First-principles data

We ran r2SCAN on r2SCAN+rVV10 geometries on a C atom (bonded to O and S) of intact adsorbed COS on bare Ru(0001) (coverage 0.99 per nm²) (remark: at best metastable, as a reacted form is lower) and found that its Bader charge of C (ground state) is 0.65 e, its Bader charge of C (with the core hole, counting its charge) is -0.15 e and its adsorbate's gain of Bader electrons with the core hole (which overstates the charge transfer) is 0.98.
When As_Si–Fᵢ in 4H-SiC (4H polytype, charge 0, on the Si site with 4 C at 1.88 to 1.89 Å, atom: C with 3 Si at 1.85 to 1.96 Å, 1 As at 1.95 Å and 1 F at 2.26 Å, 2.0 Å from the defect) is calculated with r2SCAN, the Bader charge of C (ground state) is -2.16 e and the change in the Bader charge of C (from the perfect crystal) is 0.57 e.
When a C atom (in C5H5MgO3; bonded to H and 2 C; C-C 1.34 to 1.49 Å) of the adsorbed product of the step O-Mg(C5H5)* + O3 → O-Mg(C5H5O3)* (earlier: MgCp2 binds at O-H and loses Cp as CpH) on α-cristobalite SiO2(101) with 4.9 single silanols per nm² (coverage 0.61 per nm²) is calculated with r2SCAN on r2SCAN+rVV10 geometries (remark: the product may have lower forms), the Bader charge of C (ground state) is 0.10 e, the Bader charge of C (with the core hole, counting its charge) is -1.18 e and the adsorbate's gain of Bader electrons with the core hole (which overstates the charge transfer) is 0.08.